We ran r2SCAN on diffusion of the pair of substitutional Si and a vacancy on Ti sites along the Σ5 (210)[001] symmetric tilt grain boundary in rock-salt TiN (remark: not checked against measurements; not relaxed in its magnetic state) and found that its point-defect segregation energy from bulk TiN (negative if exothermic) is -1.24 eV.